r²SCAN+rVV10 gives HgCo4Te4 (mercury cobalt telluride) [#139] a bulk modulus K of 28 GPa.

r²SCAN predicts that Fe9Ga7 intermetallic [#65] has a density of 8.03 g cm⁻³, an energy above the lowest-energy combination of other phases of 47 meV atom⁻¹, a cohesive energy (E_coh) of 3.94 eV/atom and a density of states at the Fermi energy of 0.38 per eV per atom.

r²SCAN gives LiLaY2TiO7 [#4] a formation energy from the elements of -3.49 eV/atom.

r²SCAN gives GaGeO3 [#162] (no spin) a V/N of 12.4 Å³/atom.

AFQMC on cohesion (with the RPA's size correction) gives tripotassium hydrogen diselenate [#12] an AFQMC cohesive energy of 3.71 eV/atom and a relative correlation contribution to the cohesive energy of 52 %.

r²SCAN predicts that BaCo2NbN3 (barium cobalt niobium nitride) [#115] has a maximum magnetic moment on an individual atom of 1.71 Bohr magnetons, a saturation magnetization of 0.00 T, a modulus of the electron spin polarization P(EF) of 0.00 % and a ferromagnetic stabilization energy relative to the lowest competing magnetic order of -14 meV per magnetic atom.

r²SCAN+rVV10 gives Ag2CuPO4 [#14] a density of 6.28 g cm⁻³, an energy above the lowest-energy combination of other phases of 31 meV atom⁻¹, a cohesive energy (E_coh) of 4.49 eV/atom and a density of states at the Fermi energy of 0.22 per eV per atom.

r²SCAN+U gives Li2Mn(CO3)2(O2) [#15] a maximum magnetic moment on an individual atom of 2.67 Bohr magnetons, a saturation magnetization of 0.00 T and a ferromagnetic stabilization energy relative to the lowest competing magnetic order of -37 meV per magnetic atom.

r²SCAN+U gives Li2MgFeO4 (lithium magnesium iron oxide) [#20] (element: Li) a negative of the relaxation volume of the lowest-energy Li vacancy of 2.8 Å³ and a ΔM_tot of the cell on removal of one Li atom of -1 Bohr magnetons.

r²SCAN gives NiTi6N7 (nickel titanium nitride) [#11] (remark: the magnetic order is undecided) a maximum magnetic moment on an individual atom of 0.76 Bohr magnetons, a saturation magnetization of 0.07 T, a modulus of the electron spin polarization P(EF) of 15 % and a ferromagnetic stabilization energy relative to the lowest competing magnetic order of 1 meV per magnetic atom.

r²SCAN+U predicts that trititanium pentaoxide [#36] has a density of 3.92 g cm⁻³. When Ti3O5 (monoclinic, C2/m) is measured, the density is 4.24 g/cm³ (theoretical density).

HSE06 gives BiGaO3 (bismuth gallium oxide) [#8] a calculated band-gap energy of 3.24 eV.

r²SCAN predicts that Ti4C (titanium carbide) [#64] has a magnetization M of 0.00 Bohr magnetons per atom.

r²SCAN predicts that La5Mn3N8 [Cmcm] has a density of 6.66 g cm⁻³, an energy above the lowest-energy combination of other phases of 7 meV atom⁻¹ and a cohesive energy (E_coh) of 5.46 eV/atom.

r²SCAN gives the (211) surface of Ti2MoFe6 [I41/amd] a specific surface energy of 2.69 J/m^2.

r²SCAN+rVV10 predicts that TiSe2 [P-31m] has a shear modulus of 48 GPa and a tensile modulus of 122 GPa.